Calculated properties

According to DFT-HSE06, a substitutional Y impurity at the Al site adjacent to a substitutional Zr impurity at the Al site in AlN (aluminium nitride) (charge 0, spin 1/2, about Cs symmetry, nucleus: Al with 4 N at 1.84 to 1.90 Å, 5.59 Å from the atom with the most spin, mean of 2 alike) has a quadrupole coupling eQVzz/h of ²⁷Al of 3.36 MHz, a field-gradient asymmetry η of 0.50 and a net spin on the atom (in its Voronoi cell) of 0.001 electrons.